{"formula": "additional Cl atom in a-Ti42Si8N50", "case": "mean across simulation boxes, uncorrected for zero-point motion", "xc": "r2SCAN meta-GGA", "remark": "not checked against measurements; the glass itself settled at a saddle, which makes this unsure; for H in metallic glasses such barriers are mostly above the measured ones; a learned potential made the glass", "per-atom permeation barrier relative to gaseous Cl2 [eV]": 2.05}
{"formula": "additional N atom in a-WN", "case": "in one cell, at the highest saddle of the easiest endless path, with nearby atoms W 1.95, W 2.01, W 2.08, N 2.16, W 2.26 Å away, without zero-point energy", "xc": "r2SCAN meta-GGA", "remark": "not checked against measurements; a saddle's energy may be too low, if the glass itself settled; one hop may have a higher saddle; exchange with the host's own atoms wasn't searched, and may be easier; for H in metallic glasses such barriers are mostly above the measured ones; a learned potential made the glass", "per-atom permeation barrier relative to gaseous N2 [eV]": 2.29, "diffusion barrier [eV]": 2.84}
{"formula": "additional H atom in a-WSi2", "case": "ZPE-uncorrected, 1.81, 1.82 and 1.86 Å from nearby tungsten atoms, at the highest TS of one cell's lowest-barrier percolating path", "xc": "RPBE on rescaled r²SCAN geometries", "remark": "not checked against measurements; the chain of hops may not join up in DFT; for H in metallic glasses such barriers are mostly above the measured ones; a learned potential made the glass", "per-atom permeation barrier relative to gaseous H2 [eV]": 1.10, "diffusion barrier [eV]": 0.99}
{"formula": "an extra Cl atom in amorphous Ti37Al27C36", "case": "mean over cells, without zero-point energy", "xc": "RPBE on rescaled r²SCAN geometries", "remark": "not checked against measurements; for H in metallic glasses such barriers are mostly above the measured ones; a learned potential made the glass", "per-atom permeation barrier relative to gaseous Cl2 [eV]": 2.05}
{"formula": "additional F atom in a-Ta4N5", "case": "in one cell, at the highest saddle of the easiest endless path, with nearby atoms Ta 2.00, Ta 2.15, N 2.16, N 2.21 Å away, without zero-point energy", "xc": "PBEsol on rescaled r²SCAN geometries", "remark": "not checked against measurements; for H in metallic glasses such barriers are mostly above the measured ones; a learned potential made the glass", "per-atom permeation barrier relative to gaseous F2 [eV]": -1.03, "diffusion barrier [eV]": 2.95}
{"formula": "additional O atom in a-Ta36Si14N50", "case": "in one cell, at the highest saddle of the easiest endless path, with nearby atoms Si 1.80, Si 1.86, Ta 2.11, Ta 2.17 Å away, without zero-point energy", "xc": "RPBE on rescaled r²SCAN geometries", "remark": "not checked against measurements; for H in metallic glasses such barriers are mostly above the measured ones; a learned potential made the glass", "energy barrier to permeation per permeating atom measured from gas-phase O2 (S = 1) [eV]": -0.96, "diffusion barrier [eV]": 2.77}
{"formula": "an extra O atom in amorphous Ta50N32O18", "case": "in one cell, at the highest saddle of the easiest endless path, with nearby atoms Ta 1.93, Ta 1.97, Ta 2.30, Ta 2.41 Å away, without zero-point energy", "xc": "PBEsol on rescaled r²SCAN geometries", "remark": "not checked against measurements; the chain of hops may not join up in DFT; exchange with the host's own atoms wasn't searched, and may be easier; for H in metallic glasses such barriers are mostly above the measured ones; a learned potential made the glass", "energy barrier to permeation per permeating atom measured from gas-phase O2 (S = 1) [eV]": -2.45, "diffusion barrier [eV]": 2.00}
{"formula": "additional N atom in a-Ti42Si8N50", "case": "in one cell, at the highest saddle of the easiest endless path, with nearby atoms Ti 1.94, Si 2.01, Ti 2.06 Å away, without zero-point energy", "xc": "RPBE on rescaled r²SCAN geometries", "remark": "not checked against measurements; exchange with the host's own atoms wasn't searched, and may be easier; for H in metallic glasses such barriers are mostly above the measured ones; a learned potential made the glass", "per-atom permeation barrier relative to gaseous N2 [eV]": 0.86, "diffusion barrier [eV]": 2.64}